Simulation summary

PBE predicts that a substitutional N impurity at the O site (N_O) (2-fold site) in Pb2K2Si2O7 (P-3, #147) (1/14 substitution) has a lattice constant a of 5.733 Å, a lattice constant c of 7.905 Å, a mean distance from the doped site to its 2 nearest neighbours of 1.733 Å and a change in volume per atom of 0.620 %.